TiTeH2 (R-3m, no. 166)
functional: TM
density of states within about 0.2 eV of the Fermi level: 0.188 states/eV per atom

NaBa4CuC2O10 (I-42m), at 12 GPa
functional: HSE06
calculated band gap: 3.04 eV

paratellurite (TeO2), +2.4% uniaxial deformation along [100]
functional: r2SCAN
calculated band gap: 3.42 eV
experiment: unstrained TeO2 (α, P41212): optical gap = 3.75 eV

Cs4H4TeS3 (Cm, no. 8)
functional: optB86b-vdW
remark: doubtful: it includes the strain energy of another functional's geometry
formation energy: -0.71 eV/atom

BaLaCoS4 (I4mm)
functional: mBEEF
formation energy: -1.62 eV/atom

Ca4SeSF4 (Cmmm, no. 65)
functional: r2SCAN
mean electron effective mass: 0.66 m_e

ScAlB4 (P6/mmm, no. 191), superlattice, 2/2 stacking
functional: r2SCAN
phonon-limited resistivity at 300 K: 8.7 μΩ cm

LaAlCO (R-3m, no. 166)
functional: HSE06
formation energy: -1.52 eV/atom

Zn5InTe (P4/mmm)
functional: PBEsol
density of states within about 0.2 eV of the Fermi level: 0.320 states/eV per atom

SrLaAg2Ge2 (P-3m1)
functional: PBEsol
formation energy: -0.57 eV/atom

MgTe (F-43m), +2.4% uniaxial strain along [001]
functional: PBEsol
remark: without LO-TO splitting
highest zone-center phonon frequency: 241 cm-1
experiment: unstrained MgTe (phase not stated): zone-centre TO phonon = 235 cm⁻¹ (300 K, Raman spectroscopy)

SrNb2S6 (C2/m, no. 12)
functional: r2SCAN
lowest optical phonon at the zone centre (negative if imaginary): 59.66 cm⁻¹
mean electronic relative permittivity: 7.900
long-wavelength refractive index (mean over directions): 2.811

ZrTi2Al2 (P4/mbm, no. 127)
functional: r2SCAN
lattice constant a: 7.494 Å
lattice constant c: 3.174 Å
density: 4.489 g/cm³
mean distance to the nearest neighbour: 2.695 Å

TlCdFI2 (P21/m)
functional: HSE06
remark: doubtful
hole mass (harmonic mean over directions): 0.630 m_e

ZrRu2Ge (Fm-3m, no. 225), using the TiRu2Ge cell parameters
functional: TM
calculated band gap: 0.21 eV

TiP-type HfP (P6_3/mmc, no. 194)
functional: PBEsol
resistivity from phonons at 300 K (in the basal plane): 20.61 μΩ cm
resistivity from phonons at 300 K (along c): 32.95 μΩ cm
electron-phonon coupling constant λ: 0.209
electrons' mean free path at 300 K: 12.12 nm